DFT results

C2H2 on hydroxylated α-cristobalite SiO2(101) with 4.9 Q3 silanols per nm², molecular adsorbate, areal density 0.61 nm⁻² by r2SCAN+rVV10 (remark: at best metastable, as a reacted form is lower in r2SCAN+rVV10) -> surface preparation energy (distortion to the adsorption geometry) 0.16 eV, adsorbate distortion energy 0.01 eV, interaction energy of the strained adsorbate and surface in the distortion/interaction analysis -0.51 eV, change in nonlocal dispersion energy on adsorption -0.09 eV, adsorption ΔZPE 0.03 eV, ω_max of the adsorbate (harmonic) 3467 cm⁻¹